DFT results

- alpha-aluminum(III) oxide, Ge incorporated on the Al sublattice: r2SCAN meta-GGA (remark: some electrons of Ge_Al(-3) may be the host's own) transition level above valence band (-1/-3) 7.04 eV
- LaCN2Cl (space group P2_1/m, no. 11), Cl monovacancy: DD-RSH-CAM transition level above valence band (+1/0) 4.34 eV, transition level below conduction band (+1/0) 1.22 eV, transition level above valence band (0/-1) 4.91 eV, transition level below conduction band (0/-1) 0.65 eV
- CaF2 (space group Fm-3m), Y on Ca's site next to interstitial H: HSE06 hybrid DFT (remark: the host may rearrange around Y_Ca–H_i(-1)) transition level above valence band (0/-1) 8.97 eV, transition level below conduction band (0/-1) 0.48 eV
- K3Ag3As2 (space group R-3m), interstitial As: r2SCAN+rVV10 with HSE06 band edges transition level above valence band (0/-1) 1.17 eV, transition level below conduction band (0/-1) 0.47 eV
- strontium titanium trioxide (space group Imma, no. 74), H at an interstitial site: HSE06 hybrid DFT (remark: By its imaginary polar vibration the perfect crystal would distort at 0 K, and these numbers are for the undistorted form) transition level above valence band (+1/0) 3.38 eV, transition level below conduction band (+1/0) 0.00 eV
- m-zirconium(IV) oxide, N incorporated on the O sublattice paired with Si incorporated on the Zr sublattice: PBE0 (remark: N_O–Si_Zr(+5) can rearrange into a lower defect; N_O–Si_Zr(+5) may not be converged; N_O–Si_Zr(+4) has rearranged away from the named sites) transition level above valence band (+5/+4) 1.01 eV
- Bi3B5O12 (space group Pnma, no. 62), O monovacancy, Wyckoff site 4c, atomic coordinates 0.34, 0.25, 0.15: HSE06 hybrid DFT transition level above valence band (+2/0) 2.51 eV, transition level below conduction band (+2/0) 2.19 eV, transition level above valence band (0/-1) 3.90 eV, transition level below conduction band (0/-1) 0.79 eV, transition level above valence band (-1/-2) 3.92 eV, transition level below conduction band (-1/-2) 0.78 eV
- cubic In5AgS8, In monovacancy, Wyckoff site 4c, atomic coordinates 0.25, 0.25, 0.25: r2SCAN with HSE06 band edges (remark: further charges may be stable) transition level above valence band (+1/-3) 0.65 eV, transition level below conduction band (+1/-3) 0.29 eV